DFT results

compound, theory, remark, result
"HF with CC(F)(F)C(=O)O, 180 °C, 10000 Pa", PBE-D3, "the pressure is the additive's, beside 1,000 Pa of HF", nitride etch rate via the additive pathway normalized to the total nitride etch rate 0.91; transition state energy on oxide with the additive 0.01 eV; common logarithm of the nitride etching rate in nanometres per minute 0.52; log10 of the nitride selectivity 5.25
"HF with trifluoroacetic acid, 120 °C, 3000 Pa", B3LYP-D3(BJ) saddle energies with OrbMol vibrations in Eyring rates, "the pressure is the additive's, beside 1,000 Pa of HF", nitride etch rate via the additive pathway normalized to the total nitride etch rate 1; common logarithm of the nitride etching rate in nanometres per minute -0.32; log10 of the nitride selectivity 8.54
"HF with O=C(O)C(F)Cl, 260 °C, 10000 Pa", B3LYP-D3(BJ) saddle energies with OrbMol vibrations in Eyring rates, "the pressure is the additive's, beside 1,000 Pa of HF", nitride etch rate via the additive pathway normalized to the total nitride etch rate 0.93; common logarithm of the nitride etching rate in nanometres per minute -1.68; log10 of the nitride selectivity 3.80